DFT results

[optB86b-vdW] monoclinic HfSn2Se5Te (Cm, #8) (remark: doubtful: it includes the strain energy of another functional's geometry): heat of formation = -0.59 eV atom⁻¹
[MS-PBEl] orthorhombic GaB2Sb3 (Imm2, #44): heat of formation = 0.28 eV atom⁻¹
[r²SCAN] monoclinic Ag2CdSiSe3Te (Cm, #8): heat of formation = -0.38 eV atom⁻¹
[MACE-MPA-0 (machine-learned potential)] monoclinic Ga3AlNSb3 (Cm, #8): heat of formation = -0.09 eV atom⁻¹
[PET-OMat-S (machine-learned potential)] orthorhombic ScAgZnSn (Pmmm, #47): heat of formation = -0.34 eV atom⁻¹
[r²SCAN] hexagonal HfZr2 (P-62m, #189): heat of formation = 0.00 eV atom⁻¹
[r²SCAN] orthorhombic Pb2GeSi7 (Imm2, #44): heat of formation = 0.23 eV atom⁻¹
[GGA-PBEsol] rhombohedral MgZn2Al2O6 (R3m, #160): heat of formation = -2.35 eV atom⁻¹